{"compound": "clean m-ZrO2(-111)", "system": "Cl atom (bonded to 3 F, and to O of the surface) of intact adsorbed ClF3, θ = 0.75 nm⁻²", "method": "HSE06 ΔSCF on r2SCAN+rVV10 geometries", "remark": "its lab check passed, but had no case like this; at best metastable, as a reacted form is lower; less sure, as electrons probably drifted into a level that the hole pulls down", "binding energy E_b of the chlorine 2p3/2 level with respect to the vacuum level of the surface without adsorbates (calibrated to one measured line) [eV]": 209.09}
{"compound": "gas-phase ligand exchange MoHCp(CO)3 + SiH3N(CH3)2 → Mo(N(CH3)2)Cp(CO)3 + SiH4", "method": "PW6B95-D3(BJ)//ωB97X-D3(BJ)", "remark": "not checked against measurements; part of the path wasn't followed, so the barrier may be higher", "activation enthalpy ΔH‡ at 298 K for the singlet pathway from isolated reactants [kJ mol⁻¹]": 228.9}
{"compound": "trimethylsilylated α-cristobalite SiO2(101) (2.4 OSiMe3/nm², 2.4 OH/nm²)", "system": "Mo atom (in a molecule with no bond to the surface; bonded to 4 N) of intact adsorbed Mo(NtBu)2(NMe2)2, θ = 0.61 nm⁻²", "method": "PBEsol ΔSCF on r2SCAN+rVV10 geometries", "remark": "not checked against measurements; one of several forms of this termination; less sure for a transition metal in a compound", "core-level Mo 3d5/2 binding-energy shift (relative to Mo bonded to 4 N in gaseous Mo(NtBu)2(NMe2)2) [eV]": -0.66}
{"compound": "w-AlN", "system": "nearest-neighbor Mg_Al–Si_Al pair, charge 0, C1 symmetry, atom: the defect's Si, with 4 N as neighbours", "method": "HSE06 at r2SCAN's lattice", "Einstein frequency along the stiffest axis (all other atoms fixed) [cm-1]": 593}
{"compound": "gaseous V(NtBu)F3", "system": "name: (tert-butylimido)trifluorovanadium", "method": "ωB97M-V//ωB97X-D3(BJ)", "N 2p character of the orbital vacated on vertical ionization [%]": 43, "V 3d character of the orbital vacated on vertical ionization [%]": 21, "C 2p character of the orbital vacated on vertical ionization [%]": 19, "F 2p character of the orbital vacated on vertical ionization [%]": 11, "hole-orbital RMS radius (vertical ionisation) [angstrom]": 1.8}
{"compound": "monoclinic HfO2", "space_group": "No. 14", "system": "nearest-neighbor Ca_Hf–Nb_Hf pair, charge -2, spin 1/2, about C1 symmetry, nucleus: Ca with 7 O at 2.21 to 2.41 Å, part of the defect, 3.26 Å from the atom with the most spin", "method": "r2SCAN on HSE06 geometries", "calcium-43 NQCC [MHz]": -1.54, "integrated spin magnetization in the atom's Voronoi volume [electrons]": 0.000}
{"compound": "vapor-phase conversion of IrH3F3 and AlH3 into IrH4F2 and AlH2F by exchange of ligands", "method": "PBE0-D3(BJ)//ωB97X-D3(BJ)", "remark": "not checked against measurements; the saddle lies below the separated products; a species has a lower, rearranged form; strong spin-orbit coupling is left out; a species is a high-lying quartet, not what would really form", "enthalpy of activation at 298 K relative to the separated reactants on the quartet path [kJ mol⁻¹]": -254.8}
{"compound": "gas-phase dissociation SiPhCl2 → SiPhCl + Cl", "method": "CCSD(T)//ωB97X-D3(BJ)", "remark": "not checked against measurements", "ΔE_diss(0 K) [eV]": 3.18}
{"compound": "GeSe (amorphous)", "system": "reaction Ge-Se + H2 → Ge-H + H-Se of one molecule with one Ge-Se bond, one reaction site chosen for its low-lying saddle point, scissile bond 2.48 Å, target Ge with a first shell of 2 Se and 2 Ge, leaving Se shared by 2 Ge at an angle of 86°", "method": "r2SCAN+rVV10", "remark": "this method missed its lab check on reaction energies; a learned potential made the glass; other bonds change too", "change in Gibbs free energy on reaction at 1 bar per gaseous species and 25 °C [eV]": 0.79, "change in Gibbs free energy on reaction at 1 bar per gaseous species and 400 °C [eV]": 1.24, "change in Gibbs free energy on reaction at 1 bar per gaseous species and 900 °C [eV]": 1.83}
{"compound": "wurtzite GaN", "space_group": "P63mc", "system": "As on N's site next to interstitial N, net spin 1 μB at charge +2 and 0 μB at charge +1", "method": "HSE", "remark": "it has rearranged away from the named sites; one charge is never the lowest (negative U); the pair isn't bound at some charges; such values missed their lab check", "luminescence band width at 0 K for capture of an electron by the defect with charge +2 [eV]": 0.42, "0 K emission peak width (FWHM) for capture of a VBM hole by the +1 charge state [eV]": 0.38}
{"compound": "amorphous In-Ga-Zn oxide (In:Ga:Zn = 1:2:1)", "system": "In atom (neighbours O at 2.09, 2.10, 2.11, 2.20 and 2.26 Å; nearest metal In at 3.24 Å; 5.76 Å from the defect) at an O vacancy holding one H (charge 0; as H on metal; the missing O was bonded to 2 Ga and 1 Zn; nearest metals Ga at 1.7 Å, Ga at 1.9 Å, Zn at 2.6 Å, Ga at 3.0 Å and Ga at 3.2 Å)", "method": "r²SCAN", "remark": "not checked against measurements; a learned potential made the glass; it may ionize in a larger cell; this method's Ga and In couplings were 30 to 70% too small in two measured radicals; the isotropic part lacks core polarization; this form is never the stable one in HSE06", "isotropic hyperfine parameter a for In-115 [MHz]": 209, "principal ¹¹⁵In hyperfine coupling constant of least magnitude [MHz]": 206, "¹¹⁵In HFCC (intermediate-magnitude principal component) [MHz]": 207, "largest-magnitude principal value of the ¹¹⁵In hyperfine tensor [MHz]": 215}
{"compound": "amorphous In-Ga-Zn oxide (In:Ga:Zn = 2:1:1)", "system": "Ga atom (bonded to 4 O; 3.75 Å from the defect) at an O vacancy holding two H (charge 0; as two H on metals; the missing O was bonded to 3 In; nearest metals In at 1.9 Å, In at 2.1 Å, In at 2.3 Å, In at 3.1 Å and Ga at 3.4 Å)", "method": "HSE06 on r2SCAN geometries", "remark": "such values missed their lab check; a learned potential made the glass", "⁷¹Ga quadrupole coupling constant (C_Q) [MHz]": 12.0}